compound & symmetry & case & method & remark & result \\
\hline
S in place of one Pt atom 4.6 Å below the Pt(111) surface & - & - & RPBE on rescaled rev-vdW-DF2 geometries & the same calculation in rev-vdW-DF2 missed its lab check on pure metals & reaction energy for substituting S for Pt, consuming H$_{2}$S(g) and releasing H$_{2}$(g) and Pt(s) 1.28 eV \\
3-atom Mo cluster on TiN(111) capped by 1 ML NH occupying the N sites of the following layer & - & most favorable adsorption geometry found, cluster unreacted with the surface & RPBE & the same calculation in r2SCAN+rVV10 missed its lab check; rests on an intact structure that is metastable against reacting with the surface; an idealized termination & −E$_{form}$ per atom of the adsorbed cluster, relative to isolated adatoms (positive = stable) 0.57 eV; single-atom removal energy, referenced to an isolated adatom on the surface 1.38 eV; formation energy per atom with respect to bulk metal 2.62 eV; average energy per atom needed to remove all atoms of the cluster from the surface to vacuum as free atoms 3.04 eV \\
4H-SiC & - & P$_{Si}$–F$_{C}$ center, 4H polytype, charge +1, spin 1/2, on the hexagonal site of Si and the quasi-cubic site of C, about C1 symmetry, nucleus: Si with 4 C at 1.88 to 1.90 Å, 2.96 Å from the atom with the most spin & PBEsol on HSE06 geometries & - & Voronoi spin population of the atom 0.026 electrons \\
β-Si$_{3}$N$_{4}$(0001) with mixed OH/NH termination (6.0 and 6.0 groups per nm², respectively) & - & bis(ethylcyclopentadienyl)ruthenium adsorbed on a full inhibitor layer of bis(dimethylamino)dimethylsilane (bound by SiMe2(NMe2)2 + H* → SiC4H12N* + C2H7N; 2.0 per nm²), less one molecule per cell,, supercell area of 1.50 nm² & transition-state theory on rev-vdW-DF2//r²SCAN+rVV10 & not checked against measurements; the slab has a lower form; with estimated vibrations & Arrhenius activation energy of molecular desorption at 250 °C 0.94 eV; log10 of the first-order rate constant for molecular desorption in s⁻¹ at 150 °C 7.0; log10 of the first-order rate constant for molecular desorption in s⁻¹ at 250 °C 9.2; log10 of the first-order rate constant for molecular desorption in s⁻¹ at 350 °C 10.6 \\
SiBr$_{2}$ + H⁺ + 2e⁻ channel in the electron ionization of gas-phase SiHBr$_{2}$ & - & - & r²SCAN-D4//ωB97X-D3(BJ) & not checked against measurements & thermodynamic threshold (T = 0 K) 15.82 eV \\
aqueous conversion of [B(H2PO4)(OH)2(H2O)] (tetrahedral, singlet, ligand bound by 1 phosphoryl O, protonated at phosphoryl O ×2) to [B(H2PO4)(OH)2] (trigonal planar, singlet, ligand bound by 1 phosphoryl O, protonated at phosphoryl O ×2) & - & balanced by liquid water; ligand, in any protonation state: phosphate & ωB97M-V/SMD//B3LYP-D4 with 12 explicit outer waters and a learned potential's vibrations & not checked against measurements; unsure by about 10 kJ/mol & standard-state Gibbs free energy change (25 °C) 11.0 kJ mol⁻¹ \\
a-Al$_{2}$O$_{3}$ (7.2 OH/nm²) & - & reaction SiMe3Cl → SiC3H9* + Cl* (SiMe3Cl = chlorotrimethylsilane), 1.11 nm² slab cell, gas phase at 10 Pa & transition-state theory on HSE06-D3(BJ)//r²SCAN+rVV10 & r2SCAN+rVV10 missed its lab check on sticking probabilities; one patch of a glass that a learned potential made; the product can fall back, so it assumes a further step that takes 1 s; the slab has a lower form; with estimated vibrations & log10 of net reaction events per site per second at 150 °C, disregarding competing reactions -3.6; log10 of net reaction events per site per second at 250 °C, disregarding competing reactions -5.6; log10 of net reaction events per site per second at 350 °C, disregarding competing reactions -7.0; log10 of net reaction events per site per second at 450 °C, disregarding competing reactions -8.1 \\
SrSnO$_{3}$ (perovskite) & - & (111) film, biaxial ε$_{∥}$ = 0%, SG Pnma & HSE06 on r²SCAN+rVV10 geometries & not checked against measurements & computed E$_{g}$ 3.63 eV \\
reaction of HCl with Zr(OH)$_{3}$(OZrF$_{3}$) in water to give ZrF$_{3}$Cl and Zr(OH)$_{4}$ & - & 1 M undissociated species in pure water, implicit solvent only & DLPNO-CCSD(T)/CBS//B3LYP-D4 plus ωB97M-V/SMD solvation & checked against only a few measurements & Δ$_{r}$G(25 °C) -0.1 kJ mol⁻¹ \\
TiSi & Pnma, #62 & hydrogen displaced off-center from the silicon lattice site & r2SCAN meta-GGA & not checked against measurements & E$_{f}$ − E$_{f}$,min for H sites, Ti-rich limit bounded by zero native defect formation energy 0.00 eV; E$_{f}$ − E$_{f}$,min for H sites, Si-rich limit bounded by zero native defect formation energy 3.01 eV; relative formation energy of H (most stable site = 0) at chemical potentials midway between the two limits 1.25 eV \\
single gas-phase pair of neutral Ca and Hg atoms & - & lowest electronic state identified & scalar-relativistic r²SCAN & - & HOMO eigenvalue at an interatomic distance of 2.2 Å -3.01 eV; HOMO eigenvalue at an interatomic distance of 2.4 Å -2.85 eV; HOMO eigenvalue at an interatomic distance of 2.6 Å -3.38 eV; HOMO eigenvalue at an interatomic distance of 2.8 Å -3.46 eV; HOMO eigenvalue at an interatomic distance of 3 Å -3.54 eV; HOMO eigenvalue at an interatomic distance of 3.25 Å -3.62 eV \\
bare bixbyite In2O3(111) & - & surface In atom (bonded to 5 O, and to O of the adsorbate; 0.9 Å below the adsorbate-free surface's top heavy atom; one of 2 alike) beside reacted acetylacetone (enol) (split into C5H7O2 (on In) and H (on O)), coverage 0.56 per nm² & r²SCAN on r²SCAN+rVV10 geometries & other products may be lower & ground-state Bader charge of In 1.95 e; final-state partial charge on In from Bader analysis, including the charge of the core hole 2.40 e; spread of the In 3d5/2 initial-state shifts across like atoms (highest minus lowest) 0.12 eV \\
dissociation of adsorbed SiH$_{2}$Cl into adsorbed SiH$_{2}$ and Cl on the Co/Si-terminated CoSi(100) surface & - & - & harmonic transition-state theory on RPBE//rev-vdW-DF2 & - & log₁₀ of the forward rate constant k$_{f}$ (s⁻¹) at 200 °C 11.5; log₁₀ of the forward rate constant k$_{f}$ (s⁻¹) at 300 °C 11.7; log₁₀ of the forward rate constant k$_{f}$ (s⁻¹) at 400 °C 11.9; common logarithm of the rate constant of the back reaction in s⁻¹ per site, at 300 °C and unit coverages 12.3 \\
amorphous indium gallium zinc oxide with an atomic ratio of In:Ga:Zn = 5:1:3 & - & O atom (neighbours Ga at 1.86 Å (which has 4 O), Zn at 1.96 Å (4 O), In at 2.22 Å (6 O), In at 2.41 Å (6 O)), pristine, quenched model 4, 1 eV broadening, energies calibrated against the measured ZnO peak & r²SCAN with half a core hole & not checked against measurements; a learned potential made the glass & peak absorption cross section at the oxygen K edge (1st peak out of 3) 0.99 Mb; cross section at the 2nd of 3 maxima in the O K-edge NEXAFS 1.33 Mb; oxygen K-edge X-ray absorption cross section at peak 3 of 3 0.41 Mb \\
clean NiSi(010) slab (Miller indices referred to the Pnma cell with b shortest) & - & surface Si atom (bonded to 4 Ni and Si, and to Br of the adsorbate; 0.1 Å above the adsorbate-free surface's top heavy atom) beside reacted SiBr4 (split into Br3Si (on Ni and Si) and Br (on Si)), θ = 0.89 nm⁻² & r²SCAN ΔSCF on r²SCAN+rVV10 geometries & its lab check passed, but had no case like this; the thin slab distorts; the surface is metastable, as it has a lower form; other products may be lower & Si 2p3/2 BE (vs. E$_{F}$, one-point calibration to experiment) 99.78 eV; Si 2p3/2 chemical shift referenced to the substrate's own Si 2p3/2 line 0.21 eV; initial-state component of the Si 2p3/2 binding energy shift with respect to the substrate line 0.15 eV; core-hole screening contribution to the Si 2p3/2 BE shift relative to the substrate signal 0.06 eV \\
SiMe4 adsorbed on Si(100)-(2×1), with one H on each dimer atom & - & molecular adsorption, coverage 0.85 nm⁻² & r²SCAN+rVV10 & not checked against measurements & E$_{slab}$+ads − E$_{slab}$ − E$_{ads}$,free -0.28 eV \\